First-principles data

The reaction Mo(cht)(CO)3 → C10H7MoO3* + H* (by C-H scission; Mo(cht)(CO)3 = tricarbonyl(cycloheptatriene)molybdenum) at a full inhibitor layer of pyridine (bound by pyridine → C5H4N* + ½ H2; 4.7 per nm²) on clean (110) surface of tungsten (simulation cell cross-section 1.48 nm²) was studied in r2SCAN+rVV10 (remark: the inhibitors move aside, over an unknown barrier; the reference layer relaxed to a lower form), where its C–H distance between the reacting atoms in the transition state equals 1.65 angstrom, its H–W distance between the reacting atoms in the transition state equals 2.90 angstrom and its C–W distance between the reacting atoms in the transition state equals 2.47 angstrom.